Simulation summary

chalcopyrite CuAlTe$_{2}$ was studied in r2SCAN, of the electrons alone, where its refractive index equals 2.930 and its birefringence equals 0.005. Experimentally, it has a refractive index of 3.3 (chalcopyrite).
Within r2SCAN, of the electrons alone, at long wavelengths, orthorhombic CaZrO$_{3}$ (Pnma) is found to have a refractive index of 2.065 and a birefringence of 0.020. When it is measured, the refractive index is 2.06 (orthorhombic perovskite, at 589 nm, greatest principal value).
Within r2SCAN, of the electrons alone, at long wavelengths, Be$_{2}$ThB$_{2}$O$_{7}$ (Pnma) is found to have a refractive index of 1.959 and a birefringence of 0.049.
Within r2SCAN, of the electrons alone, at long wavelengths, Na$_{2}$ZrF$_{6}$ (P-31m) is found to have a refractive index of 1.426 and a birefringence of 0.005.
HgGaF$_{4}$ (P2/m) was studied in r2SCAN, of the electrons alone, at long wavelengths, where its refractive index equals 1.633 and its birefringence equals 0.258.
Within PBE, of the electrons alone, CaNb$_{2}$O$_{6}$ (C2/m) is found to have a refractive index of 2.045 and a birefringence of 0.213. Experimentally, CaNb2O6 (fersmite, Pbcn) has a refractive index of 2.18 (single crystal, greatest principal value).
Within r2SCAN, of the electrons alone, Ga2AlSb3 (Imm2) is found to have a refractive index of 3.645 and a birefringence of 0.017.
Cu3TaTe4 (P-43m) was studied in r2SCAN, of the electrons alone, where its refractive index equals 2.905 and its birefringence equals 0.000.
Within r2SCAN, of the electrons alone, at long wavelengths, LiMgF$_{3}$ (Pna2$_{1}$) is found to have a refractive index of 1.406 and a birefringence of 0.000.
Within r2SCAN, of the electrons alone, at long wavelengths, Ba$_{2}$CeTiO$_{6}$ (C2/m) is found to have a refractive index of 2.317 and a birefringence of 0.004.
Within r2SCAN, of the electrons alone, at long wavelengths, PbPtO2 (Imma) is found to have a refractive index of 3.099 and a birefringence of 0.203.
BaC$_{4}$O$_{4}$ (I4$_{1}$/a) was studied in r2SCAN, of the electrons alone, at long wavelengths, where its refractive index equals 1.788 and its birefringence equals 0.364.
Within r2SCAN, of the electrons alone, at long wavelengths, Ba$_{3}$TeO$_{6}$ (R-3) is found to have a refractive index of 1.924 and a birefringence of 0.023.
TbVO$_{4}$ (I4$_{1}$/amd) was studied in r2SCAN, of the electrons alone, at long wavelengths, where its refractive index equals 1.996 and its birefringence equals 0.193.
LaAlO3 (Imma) was studied in r2SCAN, of the electrons alone, at long wavelengths, where its refractive index equals 2.098 and its birefringence equals 0.017. In experiments on LaAlO3 (R-3c), the refractive index is 2 (single crystal, at 611 nm).
Within r2SCAN, of the electrons alone, at long wavelengths, GePoO$_{4}$ (I4$_{1}$/a) is found to have a refractive index of 2.371 and a birefringence of 0.016.